Simulation summary

Task: estimate the ωB97M-V/SMD//B3LYP-D4 result for aqueous HF₂⁻ attack on the Si-H bond of SiH₂(SiH₃)-H, a cluster model of silicon, in the presence of NH₄⁺ (associative reaction path, 1 M etchant as a preformed complex, 3 added explicit waters) (remark: this method missed its lab check).
Answer: Gibbs energy barrier at 25 °C (largest rise from the reactants or any minimum reached first) 76.0 kJ/mol and log10 of the Eyring rate per bond in s⁻¹ (25 °C, 1 mol/L of preassociated etchant) -0.5

Task: estimate the LC-ωPBE-D3(BJ)/SMD//B3LYP-D4 result for the breaking of the Si-N bond by H₂PO₄⁻(aq) in SiN_x modeled as the cluster Si(NHSiH₃)(OH)₂-NHSiH₃ (3 extra explicit H2O, [etchant] = 1 M, associative pathway) (remark: this method missed its lab check; ωB97M-V's Si-N barriers are far below those from measured etch rates).
Answer: Gibbs energy barrier at 25 °C (largest rise from the reactants or any minimum reached first) 53.5 kJ/mol and log10 of the Eyring rate per bond in s⁻¹ (25 °C, 1 mol/L of etchant) 3.4